DFT results

Calculations on intermetallic PrAuAl in Pnma with r²SCAN yield a formation energy of -0.80 eV/atom. With HSE06+D3, we obtain for As₂Te₃ in Pnma a theoretical band gap of 0.54 eV. As measured, As2Te3 (monoclinic, C2/m) has a band gap of 1.0 eV (0 K). With r²SCAN, we obtain for scandium zirconium nitride (Sc₂ZrN₃) in I4/mmm a phonon-limited resistivity at 300 K along the best direction in r2SCAN, with any correction for spin-orbit coupling of 11.06 μΩ cm. With r²SCAN, we obtain for the (110) surface of rutile HfO2 in P42/mnm a surface energy of 1.26 J/m2.